DFT results

HSE06-D3(BJ)//r²SCAN+rVV10 gives iodoethane adsorbed on a-SiO2 with an OH site density of 4.1 sites/nm² (1.45 nm² surface unit cell) (remark: not checked against measurements; one patch of a glass that a learned potential made; the slab has a lower form) an E_ads of the molecule (negative = bound) of -0.88 eV.
r²SCAN+rVV10 gives RuO4 adsorbed on a full inhibitor layer of 3-hexyne (bound by hexyne → C6H9* + ½ H2; 3.2 per nm²) on Ru(0001) (clean surface) (1.57 nm² surface unit cell) (remark: not checked against measurements; the adsorbed precursor is ionized, so this holds only at about one per cell) an E_ads of the molecule (negative = bound) of -1.07 eV.
rev-vdW-DF2//r²SCAN+rVV10 gives HfCl4 adsorbed on a full inhibitor layer of 1-hexene (bound by BuCHCH2 → C6H11* + ½ H2; 3.4 per nm²), less one molecule per cell, on W(110) (clean surface) (1.48 nm² surface unit cell) (remark: not checked against measurements; it binds more strongly between the inhibitors) an E_ads of the molecule (negative = bound) of -0.56 eV.